Formula & Symmetry & System & Method & Remark & Total magnetic moment per atom [Bohr magnetons per atom] \\
\hline
LuFeC2 & P4/nmm & - & DFT (r2SCAN) & - & 0.5 \\
orthorhombic Cu-Co-Pd-Pt compound Cu$_5$CoPd$_3$Pt & Pmm2 & - & optPBE-vdW & - & 0.2 \\
tetragonal Rh-Co-Bi compound Rh$_2$CoBi & I4/mmm & parallel spins & DFT (r2SCAN) & - & 0.6 \\
hexagonal Co-Cu compound Co$_3$Cu & P-6m2 & biaxially strained by +1.6% in the (0001) plane, cell otherwise fixed & DFT-PBEsol & - & 1.2 \\
Hf2TaV3C4 & P-3m1 & - & DFT (r2SCAN) & - & 0.3 \\
hexagonal S2 Se2 V1 W1 & P-6m2 & - & HSEsol & - & 0.2 \\
tetragonal calcium copper iron germanide (CaCuFeGe$_2$) & I-4m2 & -1.2% equibiaxial strain in (001) & DFT-PBEsol & not the ground state & 0.4 \\
Mn3N2 & I4/mmm & - & PBEsol+SOC & - & 1.3 \\